Q: What does rVV10 give for CBr2Se4 (space group Pna21) (+1.5% uniaxial strain along [010], other dimensions held) (remark: doubtful: it relaxed to a cell whose proportions differ from the given one's by over 8%)?
A: The electron effective mass is 0.46 m_e.